Calculated properties

| crystal | space group | theory | remark | result |
|---|---|---|---|---|
| C22H32CuF2N4O6 | P-1, #2 | r2SCAN+rVV10 | - | m_h* (2° from a) 37 m_0 |
| CoNi6Cu | P4/mmm | r2SCAN meta-GGA | - | site-resolved magnetic moment (Co) 2.09 μB |
| NaTlReF6 | P-31c, #163 | r2SCAN shifted to the HSE06 gap | - | photon energy at which the direct absorption coefficient reaches 1 μm⁻¹ 4.16 eV; calculated E_onset − E_g 0.02 eV; photon energy at which the direct absorption coefficient reaches 10 μm⁻¹ 6.62 eV; direct-transition absorption coefficient α(589 nm) 0.00 per μm; ideal solar cell efficiency η (thickness L = 0.5 μm, direct absorption) 0.0 % |
| ScGaAl | Immm, #71 | r2SCAN meta-GGA | - | average interband ε₂ between 800 and 2500 nm 28 |
| LiO3 | Imm2, #44 | HSE06 hybrid DFT | - | largest magnitude of the magnetisation integrated over one O-centred atomic sphere 0.30 μB |
| Sc5RhCu4 | P4/mmm, #123 | r2SCAN meta-GGA | - | resistivity × MFP, worst axis 14.4 ×10⁻¹⁶ Ω m² |
| GeCl2 | C2/c | r2SCAN+rVV10 | - | hole effective mass at 3° from [10−1] 0.59 m_0; m_h* along b 0.80 m_0; hole effective mass at 18° from [101] 3.5 m_0 |
| K2NaBrF2 | P4/mmm | HSE06 hybrid DFT | - | calculated band gap E_g 5.99 eV |
| Na5Ti2Si2O9(PO4) | P-1 | r2SCAN meta-GGA | - | number of electrons in occupied 2p states per O atom 5.1; O 2p-band center vs. VBM (occupied states) -2.69 eV |
| IrZn4Ga | C2/c, #15 | r2SCAN meta-GGA | - | average Bader volume of Ir 20.7 Å³; average Bader volume of Zn 13.1 Å³; average Bader volume of Ga 13.8 Å³ |
| AuIn5Se8 | C2, #5 | r2SCAN+rVV10 | - | density of states effective mass for electrons 0.10 m_0; conduction-band effective DOS at room temperature 8.5e+17 cm^-3; energy separation between the two lowest conduction bands 0.98 eV; m_h* 0.63 m_0; m_dh* 0.77 m_0; effective density of states for holes at room temperature 1.7e+19 cm^-3 |
| TiCrP | P-62m, #189 | r2SCAN meta-GGA | - | DOS at E_F 0.40 per eV per atom |
| NiPd12Al3 | P4/mmm, #123 | r2SCAN meta-GGA | - | closest Ni–Pd contact distance 2.71 Å; shortest Pd–Pd distance 2.71 Å; closest Pd–Al contact distance 2.72 Å |
| KErO2 | R-3m, #166 | r2SCAN meta-GGA | - | number of electrons in occupied 3p states per K atom 6.0; K 3p-band center vs. VBM (occupied states) -12.23 eV; number of electrons in occupied 5d states per Er atom 1.2; Er 5d-band center vs. VBM (occupied states) -1.69 eV; number of electrons in occupied 2p states per O atom 5.0; O 2p-band center vs. VBM (occupied states) -1.13 eV |
| K2HoScTe4 | P2/m, #10 | HSE06 hybrid DFT | 4f levels left out | calculated smallest direct gap 1.70 eV; calculated fundamental gap including spin–orbit effects 1.41 eV; calculated minimum direct band gap with spin-orbit coupling 1.41 eV |
| La5Co | C2/m, #12 | r2SCAN meta-GGA | - | ω_p 2.02 eV; Fermi velocity v_F (rms) 2.20 ×10⁵ m/s; interconnect figure of merit ρλ 29.2 ×10⁻¹⁶ Ω m²; minimum plasma frequency 1.58 eV; maximum plasma frequency 2.22 eV; ρλ along the most favorable axis 24.8 ×10⁻¹⁶ Ω m² |
| LaBi2O4F | P4/mmm, #123 | r2SCAN meta-GGA | - | abs(C_Q) for Bi 267 MHz; highest NQR transition frequency for Bi 44.5 MHz; EFG V_zz (O) -7.73 ×10²¹ V/m²; η_Q(O) 0.99; abs(C_Q) for O 4.79 MHz; highest NQR transition frequency for O 1.27 MHz |
| Pd4AuSb | C2/m | r2SCAN meta-GGA | - | average volume per atom 16.2 Å³/atom |
| Mn2O(PO4) | P-1, #2 | HSE06 hybrid DFT | - | calculated smallest direct gap 2.39 eV |
| Fr2LiYbBr6 | Fm-3m, #225 | r2SCAN+rVV10 | - | average volume per atom 33.0 Å³/atom |
| Ti3IrPdIn3 | P-6, #174 | r2SCAN meta-GGA | - | closest Ti–Ir contact distance 2.63 Å; closest Ti–Pd contact distance 2.77 Å; closest Pd–In contact distance 2.84 Å |
| Mg8Ir2Zn | C2/m, #12 | r2SCAN meta-GGA | - | DOS at E_F 0.25 per eV per atom |
| LiY4S5 | I4/m, #87 | r2SCAN meta-GGA | - | volume-normalized absorption cross section of a small nanosphere in water (400–700 nm) 40 μm²/μm³; volume-normalized absorption cross section of a small nanosphere in water (700–1350 nm) 9.6 μm²/μm³ |
| Na2RaCl4 | Cmcm, #63 | r2SCAN+rVV10 shifted to the HSE06 gap | - | photon energy at which the direct absorption coefficient reaches 1 μm⁻¹ 6.37 eV; calculated E_onset − E_g 0.04 eV; photon energy at which the direct absorption coefficient reaches 10 μm⁻¹ 6.97 eV; direct-transition absorption coefficient α(589 nm) 0.00 per μm; ideal solar cell efficiency η (thickness L = 0.5 μm, direct absorption) 0.0 % |